Task: estimate the SCAN+rVV10 result for tetragonal MoPt₈ (I4/mmm) (remark: doubtful: it includes the strain energy of another functional's geometry).
Answer: formation energy -0.22 eV per atom

Task: estimate the MVS result for a 2D sheet of 1T-NbTe₂ (4-layer-thick film).
Answer: work function 4.90 eV

Task: estimate the rev-vdW-DF2 result for the (100) surface of Ga3Al2Sb5 (C2) (4.8 Å film) (remark: doubtful: it includes the strain energy of another functional's geometry).
Answer: surface energy 0.83 J/m²

Q: What does r2SCAN give for monoclinic SrCaMg₄O₆ (C2/m)?
A: The volume is 11.8 Å³ per atom.

Task: estimate the PBEsol result for a neutral H interstitial in CsNiBr3 (P63/mmc) (30-atom cell, from the pure elements).
Answer: formation energy 0.50 eV

Q: What does PBEsol give for a slab model of the (11-20) surface of La₂PdCuO₆ (~8 Å thick, outermost O replaced by S)?
A: The density of states within about 0.2 eV of the Fermi level is 0.315 states/eV per atom.

Task: estimate the r2SCAN+D3(BJ) result for tetragonal Cs₂MoOCl₅ (I4mm) (remark: doubtful: it includes the strain energy of another functional's geometry).
Answer: formation energy -1.92 eV per atom

Q: What does HSE06 give for substitutional Mn on the Cr site in monoclinic CrHfCN (Cm) (1 out of 8) (remark: doubtful)?
A: The net spin moment of the cell is 0.000 μB and the largest spin moment on one atom is 3.374 μB.

Q: What does LDA give for cubic CrRu₂Be (Fm-3m)?
A: The density of states within about 0.4 eV of the Fermi level is 0.699 states/eV per atom.

Q: What does LAK give for monoclinic GaAl₂N₃ (Cc)?
A: The median energy of the optical transitions is 9.492 eV.

Task: estimate the HSEsol result for a 2D sheet of monoclinic HfZrS₃Se (C2/m) (1 monolayer).
Answer: mean electron effective mass 0.38 electron masses

Task: estimate the LDA result for MnFeSn4 (I422) (remark: doubtful: it includes the strain energy of another functional's geometry).
Answer: formation energy -0.04 eV per atom

Q: What does r2SCAN give for O substituting for N (next to 4 Ti and 2 Zr) in ZrTi2MoN2 (P2/m) (1 in 8)?
A: The density of states within about 0.4 eV of the Fermi level is 0.480 states/eV per atom.

Task: estimate the PBEsol result for the (10-10) surface of MgSc2Pd3 (P-3m1) (4.0 Å film).
Answer: surface energy 1.50 J/m²

Q: What does r2SCAN give for hexagonal Ti₆Ga₂As (P-62m)?
A: The volume is 16.3 Å³ per atom.

Task: estimate the HSE06 result for the (001) surface of GaSb (P42/mnm) (8.7 Å film).
Answer: electron affinity 3.93 eV
As measured, GaSb (F-43m) has an electron affinity of 4.1 eV.